Computed values

* bare Rh(111), surface Rh atom (bonded to 9 Rh, and to Cl of the adsorbate; level with the adsorbate-free surface's top heavy atom; one of 6 alike) beside reacted Si2Cl6 (split into 2 × Cl2Si (on Rh) and 2 × Cl (on Rh)), coverage 1.01 per nm²: RPBE ΔSCF on r²SCAN+rVV10 geometries (remark: its lab check passed, but had no case like this; other products may be lower) binding energy E_b of the rhodium 3d5/2 level with respect to the Fermi energy after calibration to one experimental line 306.86 eV, XPS chemical shift of Rh 3d5/2 from the substrate component -0.36 eV